Computed values

r2SCAN meta-GGA predicts that SmHfF7 (P21/c) has a G of 32 GPa and an elastic modulus of 79 GPa.
GW (G0W0 from r2SCAN) predicts that HfCu2Ca2S5 (No. 12) (start: r²SCAN) has a calculated band-gap energy of 0.82 eV.